gaseous ZnF(OH), name: fluoro(hydroxo)zinc by ωB97X-D3(BJ) => Zn Hirshfeld charge 0.67 e, F Hirshfeld charge -0.37 e, total Hirshfeld charge on the hydroxido ligand -0.29 e
gaseous Zn(Me-amd)⁺, singlet, cation of: (N,N'-dimethylacetamidinato)zinc by ωB97X-D3(BJ) => Zn Hirshfeld charge 0.85 e, Hirshfeld charge on the N,N'-dimethylacetamidinato ligand 0.15 e
gaseous ZnCl2(C2H4), name: dichloro(ethylene)zinc by ωB97X-D3(BJ) => Zn Hirshfeld charge 0.50 e, Hirshfeld atomic charge of each Cl -0.32 e, Hirshfeld charge of the ethene ligand 0.15 e
gaseous ZnMe(CH2Ph), name: (benzyl)(methyl)zinc by ωB97X-D3(BJ) => Zn Hirshfeld charge 0.49 e, q_Hirshfeld(CH₃) -0.23 e, Hirshfeld charge on the benzyl ligand -0.26 e
gaseous ZnMe(CH2SiMe3)⁺, doublet, cation of: methyl(trimethylsilylmethyl)zinc by ωB97X-D3(BJ) => Zn Hirshfeld charge 0.59 e, q_Hirshfeld(CH₃) -0.05 e, Hirshfeld charge on the trimethylsilylmethyl ligand 0.46 e, spin population (Hirshfeld) of the zinc atom 0.10, Hirshfeld spin population of the methyl group 0.13, Hirshfeld spin population on the trimethylsilylmethyl ligand 0.78
gaseous Zn(allyl)Me, name: (allyl)(methyl)zinc by ωB97X-D3(BJ) => Zn Hirshfeld charge 0.49 e, Hirshfeld charge on the C3H5 (allyl) ligand -0.26 e, q_Hirshfeld(CH₃) -0.23 e
gaseous ZnCpMe, name: (cyclopentadienyl)(methyl)zinc by ωB97X-D3(BJ) => Zn Hirshfeld charge 0.44 e, q_Hirshfeld(Cp) -0.22 e, q_Hirshfeld(CH₃) -0.22 e
gaseous ZnCl2(NMe3)⁻, doublet, anion of: dichloro(trimethylamine)zinc by ωB97X-D3(BJ) => Zn Hirshfeld charge 0.06 e, Hirshfeld atomic charge of each Cl -0.49 e, Hirshfeld charge on the trimethylamine ligand -0.08 e, spin population (Hirshfeld) of the zinc atom 0.73, per-atom Cl Hirshfeld spin population 0.07, Hirshfeld spin population on the trimethylamine ligand 0.12
gaseous ZnClI⁻, doublet, anion of: chloroiodozinc by ωB97X-D3(BJ) => Zn Hirshfeld charge 0.02 e, Cl Hirshfeld charge -0.50 e, I Hirshfeld charge -0.52 e, spin population (Hirshfeld) of the zinc atom 0.76, spin population (Hirshfeld) of the chlorine atom 0.10, spin population (Hirshfeld) of the iodine atom 0.15
gaseous Zn(CH2SiMe3)Cl, name: chloro(trimethylsilylmethyl)zinc by ωB97X-D3(BJ) => Zn Hirshfeld charge 0.50 e, Hirshfeld charge on the trimethylsilylmethyl ligand -0.18 e, Cl Hirshfeld charge -0.33 e
gaseous ZnCl2(OMe2), name: dichloro(dimethyl ether)zinc by ωB97X-D3(BJ) => Zn Hirshfeld charge 0.50 e, Hirshfeld atomic charge of each Cl -0.33 e, Hirshfeld charge on the dimethyl ether ligand 0.16 e
gaseous ZnCl2(PMe3)⁻, doublet, anion of: dichloro(trimethylphosphine)zinc by ωB97X-D3(BJ) => Zn Hirshfeld charge -0.01 e, Hirshfeld atomic charge of each Cl -0.50 e, Hirshfeld charge on the trimethylphosphine ligand 0.01 e, spin population (Hirshfeld) of the zinc atom 0.76, per-atom Cl Hirshfeld spin population 0.06, Hirshfeld spin population of coordinated trimethylphosphine 0.11
gaseous ZnCl(NEtMe)⁻, doublet, anion of: chloro(ethylmethylamido)zinc by ωB97X-D3(BJ) => Zn Hirshfeld charge 0.04 e, Cl Hirshfeld charge -0.51 e, net Hirshfeld charge on the ethylmethylamide ligand -0.53 e, spin population (Hirshfeld) of the zinc atom 0.80, spin population (Hirshfeld) of the chlorine atom 0.08, Hirshfeld spin population on the NEtMe ligand 0.12
gaseous ZnMe(OPh), name: methyl(phenoxo)zinc by ωB97X-D3(BJ) => Zn Hirshfeld charge 0.57 e, q_Hirshfeld(CH₃) -0.18 e, Hirshfeld charge on the phenoxo ligand -0.39 e
gaseous Zn(acac)2⁻, doublet, anion of: bis(acetylacetonato)zinc by ωB97X-D3(BJ) => Zn Hirshfeld charge 0.55 e, least positive Hirshfeld charge on one acetylacetonato ligand -1.11 e, most positive Hirshfeld charge on one acetylacetonato ligand -0.44 e, spin population (Hirshfeld) of the zinc atom 0.01, lowest Hirshfeld spin population on one acetylacetonato ligand 0.00, highest Hirshfeld spin population on one acetylacetonato ligand 0.98
gaseous ZnMeI⁻, doublet, anion of: iodo(methyl)zinc by ωB97X-D3(BJ) => Zn Hirshfeld charge -0.03 e, q_Hirshfeld(CH₃) -0.40 e, I Hirshfeld charge -0.57 e, spin population (Hirshfeld) of the zinc atom 0.73, Hirshfeld spin population of the methyl group 0.16, spin population (Hirshfeld) of the iodine atom 0.10